{"compound": "CoSi on CdS(0001)", "method": "r²SCAN with HSE06 band edges", "remark": "this method failed a lab check: a barrier's change between two contacts on one III–V crystal; this method failed a lab check: a barrier's change between two nitrides or other such compounds on Si or Ge", "electron barrier [eV]": 0.189, "hole barrier [eV]": 1.97}
{"compound": "Cmce Ga (001) contact on Amm2 BaTiO3 (010)", "method": "r²SCAN+rVV10 with HSE06 band edges", "remark": "this method failed a lab check: a barrier's change between two metals on one substrate", "electron barrier [eV]": 0.141, "hole barrier [eV]": 3.37}
{"compound": "Pnnm InS (010) with a R-3m LaCuO2 (01-12) overlayer", "method": "r²SCAN+rVV10 with HSE06 band edges", "valence offset (film less substrate) [eV]": -0.312, "conduction offset (film less substrate) [eV]": 1.62}
{"compound": "Fm-3m Cu (100)/P-3m1 Hf2N2S (01-11) stack", "method": "r²SCAN+rVV10", "shortest distance across [Å]": 2.07, "interface dipole [eV]": 0.478}
{"compound": "P-3m1 TiS2 (0001) with a P41212 TeO2 (100) overlayer", "method": "r²SCAN+rVV10 with HSE06 band edges", "valence offset (film less substrate) [eV]": -0.421, "conduction offset (film less substrate) [eV]": 3.09}
{"compound": "F-43m CdS (110)/R-3m KLaTe2 (10-14) stack", "method": "r²SCAN+rVV10", "work of separation [J/m²]": 0.457, "shortest distance across [Å]": 2.77, "interface dipole [eV]": 1.15}
{"compound": "P-4m2 AlGaAs2 (100) [zincblende (110)] with an I4/mmm La2O2Te (101) overlayer", "method": "r²SCAN+rVV10 with HSE06 band edges", "valence offset (film less substrate) [eV]": 0.587, "conduction offset (film less substrate) [eV]": 1.45}
{"compound": "Fd-3m C (100) with a P4/ncc Sr3SiO5 (100) overlayer", "method": "r²SCAN+rVV10 with HSE06 band edges", "valence offset (film less substrate) [eV]": 1.17, "conduction offset (film less substrate) [eV]": 1.47}